Computed values

Q: What does r2SCAN meta-GGA give for a Ga atom (bonded to 4 O; 3.34 Å from the defect) at an O vacancy holding two H (charge 0; as two H on metals; the missing O was bonded to 1 Ga and 2 Zn; nearest metals Zn at 1.5 Å, Zn at 2.7 Å, Zn at 2.8 Å, Zn at 3.5 Å and Ga at 3.5 Å) in a-InGaZnO$_4$ (remark: such values missed their lab check; a learned potential made the glass; the structure isn't a minimum in HSE06; includes a lasting rearrangement of the glass)?
A: The quadrupole coupling C_Q of ⁷¹Ga is 6.1 MHz and the field-gradient asymmetry η is 0.60.